According to optB86b-vdW, Y substituting for Ta in β-TaNO [P21/c] (1 in 8) (remark: doubtful: it includes the strain energy of another functional's geometry) has an energy of substitution of 1.88 eV.
At the PBEsol level, the (11-20) surface plane of rhombohedral CdHgSeTe [R3m] (8.9 Å thick film) shows a specific surface energy of 0.20 J/m^2.
At the HSE06 level, a neutral titanium vacancy (14-fold site) in hexagonal Ti6NiAl2 [P-62m] (27-atom supercell) shows a DOS near EF (about ±0.4 eV) of 0.712 states/eV per atom.
According to HSE06, orthorhombic Ag4CuIn [Amm2] has a calculated band-gap energy of 0.00 eV.
According to PBEsol, the (110) surface of In3P2Sb [Cmc21] (4.2 Å film) has an electron affinity (EA) of 3.55 eV.
At the r2SCAN level, zinc at the nickel position (14-fold site) in orthorhombic Ni3B [Cmcm] (on 1 of 18 sublattice sites) shows an energy of substitution of 0.07 eV.
According to HSE12s+SOC, the (110) surface plane of tetragonal Hf2VC3 [I4/mmm] (6.7 Å thick film) (remark: doubtful: it includes the strain energy of another functional's geometry) has a specific surface energy of 1.36 J/m^2.
At the PBEsol level, Ru2Rh2Co3 [Cm] shows a calculated band-gap energy of 0.00 eV.
According to LDA, the (100) surface plane of tetragonal Ti2NbGe2 [P4/mbm] (6.8 Å thick film) has a calculated band-gap energy of 0.00 eV.
At the r2SCAN+D3(BJ)+SOC level, monoclinic LiAuHg4In2S8 [Pm] (remark: doubtful: it includes the strain energy of another functional's geometry) shows a ΔHf of -0.56 eV atom⁻¹.
At the HSE06 level, a neutral hydrogen vacancy (site 2 of 3) in triclinic LiH3Se2O6 [P1] (vs. pure elements, 72 atoms/cell) shows a ΔEf of 2.81 eV.
According to PET-MAD-S 1.6 (machine-learned potential), RbCuFCl2 [I4/mcm] (remark: without LO-TO splitting) has a maximum zone-center phonon frequency (no LO-TO splitting) of 415 cm^-1.
At the HSE06 level, gallium at the mercury position (site 2 of 2) in trigonal Cd4Hg2Se5Te [P3m1] (on 1 of 6 sublattice sites) shows a calculated occupied-unoccupied gap of 0.000 eV.
According to HSE06+BSE, tetragonal SrHfO3 [I4/mcm] has a binding energy of the first direct exciton of 0.545 eV and a n_BSE(589 nm) of 2.132.
At the TPSS level, rhombohedral Pd9Te17N [R3m] shows a DOS near EF (about ±0.4 eV) of 0.495 states/eV per atom.
At the PBEsol level, tetragonal Mg4Pd5Au [P4/mmm] shows a DOS near EF (about ±0.2 eV) of 0.296 states/eV per atom.
At the OFR2 level, hexagonal Sc5Si3 [P6_3/mcm] shows a DOS near EF (about ±0.4 eV) of 0.635 states/eV per atom.
At the r2SCAN level, the (11-20) surface plane of rhombohedral Sr2AgO2Br [R-3m] (8.0 Å thick film) shows a valence band maximum below the vacuum level of 4.03 eV.
At the SevenNet-l3i5 (machine-learned potential) level, orthorhombic Pd4Hg3 [Immm] shows a volume of 17.8 Å³/atom.
According to PBEsol, a two-dimensional structure of Sn2GeS3 has a ΔHf of -0.34 eV atom⁻¹.
According to PET-OMat-S (machine-learned potential), tetragonal Fe5CoRh2 [I4/mmm] has a volume of 12.7 Å³/atom.
According to PBEsol, a (100) surface slab of Fe4Pt2Pd2Ni (~11 Å thick, indexed on the ordered crystal's axes, outermost Pd replaced by Ag) has a maximum site-projected spin moment of 2.965 μ_B.
According to r2SCAN, tetragonal Mg6AgAl [I4/mmm] has a calculated band-gap energy of 0.00 eV.
According to optB88-vdW, calcium at the yttrium position in tetragonal YB4 [P4/mbm] (on 1 of 8 sublattice sites) has a DOS near EF (about ±0.4 eV) of 0.124 states/eV per atom.